We ran SevenNet-l3i5 (machine-learned potential) on In4Al2N3P3 [Cm, No. 8] and found that its average volume per atom is 18.7 Å³ per atom.
When VHfTaC3 [P3m1] is calculated with GGA-PBE, the average volume per atom is 10.9 Å³ per atom.